| Formula | Symmetry | Functional | Calculated band gap [eV] |
|---|---|---|---|
| ZnCdSi2O6 | R3 | HSE06@PBE | 4.81 |